| Formula | Case | Functional | Remark | Result |
|---|---|---|---|---|
| P6₃/mcm Zr₅Si₃(0001)/P6₃mc zinc sulfide (0001)A [4H polytype] stack | - | r²SCAN+rVV10 with HSE06 band edges | this method failed a lab check: a barrier's change between two metals on one substrate | electron barrier 1.06 eV; hole barrier 2.38 eV |
| amorphous P₀.₆Mg₀.₄O₁.₆₃N₀.₁₈/4H-SiC stack | - | r²SCAN with hybrid band edges | a learned potential made the glass; this method failed a lab check: barrier for electrons | electron barrier 3.531 eV |
| Fm3̄m aluminum(111) on top of Fm3̄m cesium hexachlorostannate (111) | - | r²SCAN+rVV10 | - | shortest distance across 2.26 Å; interface dipole 0.04 eV |
| I4/mcm pentavanadium trisilicide (110) on top of Fm3̄m PtIn₂(110) | - | r²SCAN+rVV10 | - | work of separation 2.83 J/m²; shortest distance across 2.55 Å; contact potential -0.12 eV |
| Immm Na₂PtO₂(001) on top of Im3̄ iridium triantimonide (110) | - | r²SCAN+rVV10 | - | shortest distance across 1.99 Å |
| Fm3̄m Co₂MnGa(110) on top of P4₂/mnm tin dioxide (100) | - | r²SCAN+rVV10 | this method failed a lab check: work of separation | work of separation 2.20 J/m² |
| Pm3̄m NdCd(111) on top of P3̄m1 hafnium ditelluride (0001) | - | r²SCAN+rVV10 | - | work of separation 1.31 J/m²; shortest distance across 3.05 Å; contact potential -2.42 eV |
| P63/mmc WS2(0001) on P63mc ZnO(0001)A | - | r²SCAN+rVV10 | - | work of separation 0.58 J/m²; shortest distance across 2.62 Å; interface dipole -0.55 eV |
| amorphous hafnium oxide covered by crystalline TaZrC₂ | - | r²SCAN | a learned potential made the glass; this method failed its lab check | effective work function 3.877 eV |
| Ga_Si substitutional defect at the Si(110)-SiO₂ interface, abrupt-interface model | areal density 1.59 × 10¹⁴ cm⁻² | HSE | energies inside the insulator are largely the cost of charging the slab; an idealized interface; this method failed its lab check | energy relative to the main interface site (in place of Si, in the interior of Si) 0.07 eV; energy relative to the main interface site (in place of Si, in the third atomic layer of Si) 0.00 eV; energy relative to the main interface site (in place of Si, in the second atomic layer of Si) 0.02 eV |
| a-SiO₂/largely crystalline HfO₂ with a dipole layer of mixed oxide, 75% Rb plus 25% Nb | - | r²SCAN with HSE06's opening | a learned potential made the glass | calculated slab gap 4.002 eV |
| ZnₓMg₁₋ₓTe (x = 0.75)–CdS₁₋ₓTeₓ (x = 0.3125) heterointerface on GaSb(001) | - | HSE06 + SOC | - | electron barrier from the first layer into the second -1.217 eV; hole barrier from the first layer into the second 0.375 eV; calculated first layer's gap 2.140 eV; calculated second layer's gap 1.298 eV |